formula	space group	system	theory	remark	computed band gap [eV]
monoclinic Ca3NbO4	P2/c, #13	cell parameters taken from Ca3VO4	WC	doubtful: a missing or small moment may come from starting with too little spin, or none	0.00